NbMnCoGa, film with its surfaces parallel to the (110) planes, about 10 Å thick, with Fe for the outermost Co; r2SCAN; DOS near E_F (about ±0.2 eV) 0.638 states/eV per atom; spin polarization near E_F -10.42 %; maximum local spin moment 3.565 μB
InGaAsSb (110) surface (P4mm, tetragonal), 10.8 Å film; r²SCAN+SOC; DOS near E_F (about ±0.2 eV) 0.253 states/eV per atom
WRh2Cu (100) surface (I4/mmm, tetragonal), 3.9 Å film; PBEsol; DOS near E_F (about ±0.2 eV) 1.194 states/eV per atom
Zr2CoNi (P21/m), (010) surface, 4.0 Å film; PBEsol; DOS near E_F (about ±0.2 eV) 1.099 states/eV per atom
Ti3MoN2 (110) surface (C2/m, monoclinic), 11.3 Å film; r2SCAN; DOS near E_F (about ±0.2 eV) 0.661 states/eV per atom
Pd2AuAg2In2 (100) surface (C2/m, monoclinic), 9.1 Å film; PBEsol; DOS near E_F (about ±0.2 eV) 0.390 states/eV per atom
LaScPt2Zn (I-4m2), (100) surface, 8.1 Å film; r2SCAN; DOS near E_F (about ±0.2 eV) 0.728 states/eV per atom
Ta3MnRu2, film with its surfaces parallel to the (110) planes, about 9 Å thick; r2SCAN (remark: doubtful); DOS near E_F (about ±0.2 eV) 0.736 states/eV per atom
ScMoO2 (10-10) surface (R-3m, rhombohedral), 4.4 Å film; HSE06 (remark: doubtful); DOS near E_F (about ±0.2 eV) 0.210 states/eV per atom
WPtAu (P4/nmm, tetragonal); vdW-DF3-opt2; DOS near E_F (about ±0.2 eV) 0.430 states/eV per atom
Cd2HgO3 (R-3m, rhombohedral); LDA; DOS near E_F (about ±0.2 eV) 0.153 states/eV per atom
Ca4YSe5 (100) surface (I4/mmm, tetragonal), 8.2 Å film; r2SCAN; DOS near E_F (about ±0.2 eV) 0.252 states/eV per atom
ordered Hf0.5Ti0.5Ni (11-20) surface (R-3m, rhombohedral), 4.1 Å film; HSEsol; DOS near E_F (about ±0.2 eV) 0.589 states/eV per atom
CuAlSe2 (R3m, rhombohedral); PBEsol; DOS near E_F (about ±0.2 eV) 0.093 states/eV per atom
HfTiSi (100) surface (P4/nmm, tetragonal), 11.2 Å film; r²SCAN+SOC; DOS near E_F (about ±0.2 eV) 1.010 states/eV per atom
Ti2Cr2C3 (110) surface (C2/m, monoclinic), 11.3 Å film; HSE12s; DOS near E_F (about ±0.2 eV) 0.385 states/eV per atom
Ca2RhAl (11-20) surface (R3m, rhombohedral), 4.2 Å film; r2SCAN (remark: doubtful); DOS near E_F (about ±0.2 eV) 0.656 states/eV per atom
TiWP2 (P-3m1, trigonal); r²SCAN+SOC; DOS near E_F (about ±0.2 eV) 0.386 states/eV per atom; average Fermi velocity 3.136 10⁵ m/s
WRh8, film with its surfaces parallel to the (110) planes, about 11 Å thick ({100} on the underlying cubic axes), with Pd for the outermost Rh; LDA; DOS near E_F (about ±0.2 eV) 0.938 states/eV per atom
Sc3RhCo2Ge3 (010) surface (Amm2, orthorhombic), 16.6 Å film; HISS; DOS near E_F (about ±0.2 eV) 0.286 states/eV per atom
Zr2Ga (10-10) surface (P63/mmc, hexagonal), 4.2 Å film; r²SCAN-L; DOS near E_F (about ±0.2 eV) 1.657 states/eV per atom
Ni6Zn2N, film with its surfaces parallel to the (111) planes, about 12 Å thick (on the ordered crystal's own axes), with Co for the outermost Ni; PBEsol; DOS near E_F (about ±0.2 eV) 0.873 states/eV per atom; spin polarization near E_F -55.01 %; maximum local spin moment 1.047 μB
Ti3Cu2 (110) surface (I4/mmm, tetragonal), 8.7 Å film; r2SCAN; DOS near E_F (about ±0.2 eV) 0.933 states/eV per atom
CoNiGe, (10-10) film, about 11 Å thick (on the ordered crystal's own axes); BEEF-vdW (remark: doubtful); DOS near E_F (about ±0.2 eV) 0.947 states/eV per atom; spin polarization near E_F -31.02 %; maximum local spin moment 1.262 μB
ordered PtGe0.5Si0.5 (010) surface (Pmc21, orthorhombic), 12.0 Å film; r2SCAN; DOS near E_F (about ±0.2 eV) 0.404 states/eV per atom
FeIr2Pd (11-20) surface (R-3m, rhombohedral), 8.1 Å film; TM; DOS near E_F (about ±0.2 eV) 1.164 states/eV per atom; spin polarization near E_F 0.99 %; maximum local spin moment 2.930 μB
Pd2Te3 (10-10) surface (P-3m1, trigonal), 3.5 Å film; PBEsol; DOS near E_F (about ±0.2 eV) 0.282 states/eV per atom
TiCu2Al4 (R3m, rhombohedral); SG4; DOS near E_F (about ±0.2 eV) 0.500 states/eV per atom
CaAg2TeSe4 (Imma), (110) surface, 14.1 Å film; LDA; DOS near E_F (about ±0.2 eV) 0.205 states/eV per atom
Pt7Au2 (P-31m, trigonal); vdW-DF-C09; DOS near E_F (about ±0.2 eV) 1.363 states/eV per atom
Li2IrCl6 (R-3), sheet, 1 layer; rMS-RPBEl; DOS near E_F (about ±0.2 eV) 0.680 states/eV per atom; spin polarization near E_F -92.00 %; maximum local spin moment 0.622 μB
Pd2Au3Sn2 (010) surface (C2/m, monoclinic), 5.2 Å film; v2-sregTM; DOS near E_F (about ±0.2 eV) 0.449 states/eV per atom